Calculated properties

Compound	Symmetry	System	Method	Remark	Surface energy [J/m2]
AlPd2	I4/mmm	(110) face, 14.5 Å thick	PET-MAD-S 1.6 (machine-learned potential)	-	1.54
AgPdSc2	Fm-3m	(110) face, 7.0 Å thick	HSE	doubtful: it includes the strain energy of another functional's geometry	1.21